First-principles data

- the aqueous cleavage of the Si-C bond of SiF-CH2 at a corner of the cage Si4(CH2)6, whose other corners bear H (a cluster model of SiC) by acid hydrolysis with H3O⁺, 3 further explicit waters, etchant at 1 mol/L, an alternative to the lowest path found, direct path with no adduct: ωB97M-V/SMD//B3LYP-D4 (remark: this method missed its lab check; rough, as a constrained structure stands in for a saddle; probably too high, as the hydronium must stay beside the bond) Gibbs free energy barrier at 25 °C (largest rise from the reactants or any preceding minimum) 190.2 kJ mol⁻¹
- HF₂⁻-induced rupture of the Ge–H bond of GeH₃-H in aqueous media, 3 further explicit waters, etchant at 1 mol/L, direct path with no adduct: LC-ωPBE-D3(BJ)/SMD//B3LYP-D4 (remark: this method missed its lab check; ωB97M-V's barriers for Ge and SiGe are far above those from measured etch rates) Gibbs free energy barrier at 25 °C (largest rise from the reactants or any preceding minimum) 134.2 kJ mol⁻¹, log10 of the pseudo-first-order Eyring rate constant per bond in s⁻¹ at 25 °C and 1 mol/L etchant -10.7
- the aqueous cleavage of the Si-O bond of Si(CH3)3-OSiH3 (a cluster model of a low-k organosilicate) by water (helped by acetic acid), 3 further explicit waters, etchant at 1 mol/L, direct path with no adduct: r2SCAN-D4/SMD//B3LYP-D4 (remark: this method missed its lab check) Gibbs free energy barrier at 25 °C (largest rise from the reactants or any preceding minimum) 103.1 kJ mol⁻¹, log10 of the pseudo-first-order Eyring rate constant per bond in s⁻¹ at 25 °C and 1 mol/L etchant -5.3
- OH⁻-mediated Si–N bond breaking in the Si(NH₂)₃-N(SiH₃)₂ cluster model of silicon nitride in water, 3 further explicit waters, etchant at 1 mol/L, associative path: PBE0-D3(BJ)/SMD//B3LYP-D4 (remark: this method missed its lab check; ωB97M-V's Si-N barriers are far below those from measured etch rates) Gibbs free energy barrier at 25 °C (largest rise from the reactants or any preceding minimum) 64.4 kJ mol⁻¹, log10 of the pseudo-first-order Eyring rate constant per bond in s⁻¹ at 25 °C and 1 mol/L etchant 1.5
- Ge–Si oxidation reaction between HO₂⁻ and the GeH(SiH₃)₂–SiH₃ molecular cluster model of SiGe in aqueous solution, 3 further explicit waters, etchant at 1 mol/L, multistep oxidation: PBE0-D3(BJ)/SMD//B3LYP-D4 (remark: this method missed its lab check; ωB97M-V's barriers for Ge and SiGe are far above those from measured etch rates) Gibbs free energy barrier at 25 °C (largest rise from the reactants or any preceding minimum) 47.8 kJ mol⁻¹, log10 of the pseudo-first-order Eyring rate constant per bond in s⁻¹ at 25 °C and 1 mol/L etchant 4.4
- Si(CH₃)₂(OH)–OSi(OH)₃ + H₃PO₄ (aqueous Si–O cleavage, low-k organosilicate cluster model), 3 further explicit waters, etchant at 1 mol/L, direct path with no adduct: PBE0-D3(BJ)/SMD//B3LYP-D4 (remark: this method missed its lab check) Gibbs free energy barrier at 25 °C (largest rise from the reactants or any preceding minimum) 97.2 kJ mol⁻¹, log10 of the pseudo-first-order Eyring rate constant per bond in s⁻¹ at 25 °C and 1 mol/L etchant -4.2
- Si-Ge bond oxidation by HO₂⁻(aq) (Si(OSiH₃)₂(GeH₃)-GeH₃ cluster, model for SiGe under native oxide), 3 further explicit waters, etchant at 1 mol/L, multistep oxidation: r2SCAN-D4/SMD//B3LYP-D4 (remark: this method missed its lab check; rough, as its top isn't a saddle; ωB97M-V's barriers for Ge and SiGe are far above those from measured etch rates) Gibbs free energy barrier at 25 °C (largest rise from the reactants or any preceding minimum) 32.7 kJ mol⁻¹, log10 of the pseudo-first-order Eyring rate constant per bond in s⁻¹ at 25 °C and 1 mol/L etchant 7.1
- the aqueous oxidation of the Ge-H bond of GeH(GeH3)(OH)-H (a cluster model of germanium) by peracetic acid, 3 further explicit waters, etchant at 1 mol/L, one-step oxidation: r2SCAN-D4/SMD//B3LYP-D4 (remark: this method missed its lab check; B3LYP-D4 and ωB97M-V disagree, so the saddle may be misplaced; ωB97M-V's barriers for Ge and SiGe are far above those from measured etch rates) Gibbs free energy barrier at 25 °C (largest rise from the reactants or any preceding minimum) 59.1 kJ mol⁻¹, log10 of the pseudo-first-order Eyring rate constant per bond in s⁻¹ at 25 °C and 1 mol/L etchant 2.4
- the aqueous cleavage of the Si-F bond of Si(OSiH3)3-F (a cluster model of fluorinated SiO2) by water (helped by HF), 3 further explicit waters, etchant at 1 mol/L, an alternative to the lowest path found, associative path: LC-ωPBE-D3(BJ)/SMD//B3LYP-D4 (remark: this method missed its lab check) Gibbs free energy barrier at 25 °C (largest rise from the reactants or any preceding minimum) 84.0 kJ mol⁻¹
- HF/H₃O⁺-mediated cleavage of the Ge–N bond in aqueous solution (oxidised germanium nitride surface modelled as a Ge(OH)₃-NH₂ cluster), 3 further explicit waters, etchant at 1 mol/L, its parts already together, associative path: r2SCAN-D4/SMD//B3LYP-D4 (remark: this method missed its lab check) Gibbs free energy barrier at 25 °C (largest rise from the reactants or any preceding minimum) 57.7 kJ mol⁻¹, base-10 logarithm of the per-bond Eyring rate in s⁻¹ at 25 °C and a pre-associated etchant concentration of 1 mol L⁻¹ 2.7
- Ge-Si bond oxidation in an aqueous medium with H₂O₂ as the oxidizing agent (SiGe represented by a Ge(SiH₃)(OH)₂-SiH₃ cluster), 2 further explicit waters, etchant at 1 mol/L, an alternative to the lowest path found, multistep oxidation: ωB97M-V/C-PCM//B3LYP-D4 (remark: this method missed its lab check; ωB97M-V's barriers for Ge and SiGe are far above those from measured etch rates) Gibbs free energy barrier at 25 °C (largest rise from the reactants or any preceding minimum) 82.3 kJ mol⁻¹
- the aqueous oxidation of the Si-Si bond of SiH(OH)2-SiH3 (a cluster model of silicon) by HO2⁻, 3 further explicit waters, etchant at 1 mol/L, multistep oxidation: ωB97M-V/SMD//B3LYP-D4 (remark: this method missed its lab check) Gibbs free energy barrier at 25 °C (largest rise from the reactants or any preceding minimum) 28.4 kJ mol⁻¹, log10 of the pseudo-first-order Eyring rate constant per bond in s⁻¹ at 25 °C and 1 mol/L etchant 7.8
- Ge-Ge bond cleavage in GeH(OH)₂-GeH₃ (a cluster model of germanium) by HF₂⁻ in aqueous solution, 3 further explicit waters, etchant at 1 mol/L, associative path: ωB97M-V/C-PCM//B3LYP-D4 (remark: this method missed its lab check; ωB97M-V's barriers for Ge and SiGe are far above those from measured etch rates) Gibbs free energy barrier at 25 °C (largest rise from the reactants or any preceding minimum) 112.8 kJ mol⁻¹, log10 of the pseudo-first-order Eyring rate constant per bond in s⁻¹ at 25 °C and 1 mol/L etchant -7.0
- Ge-O scission by H₃PO₄ (aqueous, Ge cluster model GeH(GeH₃)₂-OH), 3 further explicit waters, etchant at 1 mol/L, an alternative to the lowest path found, direct path with no adduct: ωB97M-V/C-PCM//B3LYP-D4 (remark: this method missed its lab check; rough, as a constrained structure stands in for a saddle) Gibbs free energy barrier at 25 °C (largest rise from the reactants or any preceding minimum) 74.9 kJ mol⁻¹
- the aqueous cleavage of the Si-N bond of Si(OSiH3)(NH2)2-NHSiH3 (a cluster model of silicon oxynitride) by water, 3 further explicit waters, in pure water, associative path: ωB97M-V/C-PCM//B3LYP-D4 (remark: this method missed its lab check; ωB97M-V's Si-N barriers are far below those from measured etch rates) Gibbs free energy barrier at 25 °C (largest rise from the reactants or any preceding minimum) 86.5 kJ mol⁻¹, log10 of the per-bond transition state theory rate in s⁻¹ at 25 °C in pure H2O -2.4
- In–O bond-breaking step in the wet etching of In₂O₃ (modeled by the In(OH)₂(H₂O)-OIn(OH)₂(H₂O) cluster) by CH3COOH(aq), 3 further explicit waters, etchant at 1 mol/L, an alternative to the lowest path found, a path on which the metal first binds the new group: ωB97M-V/C-PCM//B3LYP-D4 (remark: this method missed its lab check; the metal has fewer neighbors than in many solids, so may react far more easily than its film; the metal may hold too few waters; ωB97M-V's barriers on metals are below measured ones; forms with a further bridge, which can be much lower, were left out) Gibbs free energy barrier at 25 °C (largest rise from the reactants or any preceding minimum) 43.7 kJ mol⁻¹
- reaction in which H₂O₂ oxidizes the Si-Si bond of the silicon model cluster Si(OH)₃-SiH₃ in water, 1 further explicit water, etchant at 1 mol/L, multistep oxidation: LC-ωPBE-D3(BJ)/SMD//B3LYP-D4 (remark: this method missed its lab check) Gibbs free energy barrier at 25 °C (largest rise from the reactants or any preceding minimum) 117.3 kJ mol⁻¹, log10 of the pseudo-first-order Eyring rate constant per bond in s⁻¹ at 25 °C and 1 mol/L etchant -7.8
- Si–O bond cleavage in Si(OH)F₂-OSiH₃ (SiO₂ cluster model) by HF with acetic acid in aqueous solution, 3 further explicit waters, etchant at 1 mol/L, its parts already together, associative path: LC-ωPBE-D3(BJ)/SMD//B3LYP-D4 (remark: this method missed its lab check) Gibbs free energy barrier at 25 °C (largest rise from the reactants or any preceding minimum) 38.2 kJ mol⁻¹, base-10 logarithm of the per-bond Eyring rate in s⁻¹ at 25 °C and a pre-associated etchant concentration of 1 mol L⁻¹ 6.1
- Si–Cl bond cleavage in SiCl(OH)₂-Cl by H2O in aqueous solution, 3 further explicit waters, in pure water, associative path: r2SCAN-D4/SMD//B3LYP-D4 (remark: this method missed its lab check) Gibbs free energy barrier at 25 °C (largest rise from the reactants or any preceding minimum) 35.8 kJ mol⁻¹, log10 of the per-bond transition state theory rate in s⁻¹ at 25 °C in pure H2O 6.5
- aqueous-phase reaction of OH⁻ with SiH₂(OH)-SiH₂F (Si cluster model) that breaks the Si-Si bond, 3 further explicit waters, etchant at 1 mol/L, associative path: PBE0-D3(BJ)/SMD//B3LYP-D4 (remark: this method missed its lab check) Gibbs free energy barrier at 25 °C (largest rise from the reactants or any preceding minimum) 48.6 kJ mol⁻¹, log10 of the pseudo-first-order Eyring rate constant per bond in s⁻¹ at 25 °C and 1 mol/L etchant 4.3
- aqueous cleavage of the Si-N bond of Si(NHSiH3)2(OH)-NHSiH3 (a cluster model of silicon nitride) by water (helped by NH4⁺), 3 further explicit waters, etchant at 1 mol/L, associative path: ωB97M-V/SMD//B3LYP-D4 (remark: this method missed its lab check; ωB97M-V's Si-N barriers are far below those from measured etch rates) Gibbs free energy barrier at 25 °C (largest rise from the reactants or any preceding minimum) 84.9 kJ mol⁻¹, log10 of the pseudo-first-order Eyring rate constant per bond in s⁻¹ at 25 °C and 1 mol/L etchant -2.1, base-10 logarithm of the second-order rate constant per bond in L/(mol·s) from the Eyring equation at 25 °C and infinite dilution -2.1
- oxidation of the Ge–Ge bond in the germanium cluster model Ge(GeH₃)₂F–GeH₃ by peracetic acid in aqueous solution, 3 further explicit waters, etchant at 1 mol/L, one-step oxidation: LC-ωPBE-D3(BJ)/SMD//B3LYP-D4 (remark: this method missed its lab check; ωB97M-V's barriers for Ge and SiGe are far above those from measured etch rates) Gibbs free energy barrier at 25 °C (largest rise from the reactants or any preceding minimum) 148.4 kJ mol⁻¹, log10 of the pseudo-first-order Eyring rate constant per bond in s⁻¹ at 25 °C and 1 mol/L etchant -13.2
- reaction Si(OH)₂F-OH + F⁻ (Si–O cleavage, aq), 3 further explicit waters, etchant at 1 mol/L, an alternative to the lowest path found, associative path: ωB97M-V/C-PCM//B3LYP-D4 (remark: this method missed its lab check) Gibbs free energy barrier at 25 °C (largest rise from the reactants or any preceding minimum) 75.4 kJ mol⁻¹
- the aqueous cleavage of the Si-H bond of SiH2(GeH3)-H (a cluster model of SiGe) by water, 3 further explicit waters, in pure water, direct path with no adduct: LC-ωPBE-D3(BJ)/SMD//B3LYP-D4 (remark: this method missed its lab check) Gibbs free energy barrier at 25 °C (largest rise from the reactants or any preceding minimum) 128.1 kJ mol⁻¹, log10 of the per-bond transition state theory rate in s⁻¹ at 25 °C in pure H2O -9.6